formula; system; functional; remark; vacuum-level shift upon adsorption (vs. the adsorbate-free surface) [eV]
amorphous SiO2 surface at a coverage of 4.1 OH per nm²; intact adsorbed SiMe2(NMe2)2, adsorbed at an areal density of 0.69/nm²; r2SCAN on r2SCAN+rVV10 geometries; "one small patch, and a learned potential made the glass; the surface is metastable, as it has a lower form"; -0.82
unpassivated silicon (100) in the p(2×2) tilted-dimer structure; intact adsorbed SiHMe3, adsorbed at an areal density of 0.85/nm²; r2SCAN on r2SCAN+rVV10 geometries; -; -1.02
clean α-Al2O3(0001) slab; reacted GaEt3 (split into C4H10Ga (on Al and O) and C2H5 (on Al)), adsorbed at an areal density of 0.73/nm²; r2SCAN on r2SCAN+rVV10 geometries; other products may be lower; -0.31
amorphous HfO2 with 6.7 OH per nm²; intact adsorbed HfCl4, coverage 0.84 per nm²; r2SCAN on r2SCAN+rVV10 geometries; one small patch, and a learned potential made the glass; 1.40